DFT results

PBEsol gives 5-atom Mn cluster on the Ti(0001) surface (lowest in energy among the heaped or upright isomers) (remark: includes a change of the slab's own moment; the program warned about an electronic state; the slab's magnetism may be an artefact; its magnetic state differs between methods) a shortest Mn-Mn distance in the cluster of 2.24 angstrom, a min. distance to a surface titanium atom of 2.24 angstrom, a net spin magnetization of the cluster by Hirshfeld partitioning of 6.8 μB and a metal–support adhesion energy of the whole cluster, with the free cluster held in its adsorbed shape (positive if bound) of 11.12 eV.
r²SCAN+rVV10 predicts that a 4-atom manganese cluster supported on the bare (10$\bar{1}$0) surface of wurtzite ZnO (lowest in energy among the flat-lying isomers) (remark: the flat form isn't level) has a shortest Mn-Mn distance in the cluster of 2.55 angstrom, a min. distance to a surface oxygen atom of 1.94 angstrom, a q$_B$(cluster) of 1.87 e, a net spin magnetization of the cluster by Hirshfeld partitioning of 0.2 μB and a metal–support adhesion energy of the whole cluster, with the free cluster held in its adsorbed shape (positive if bound) of 7.48 eV.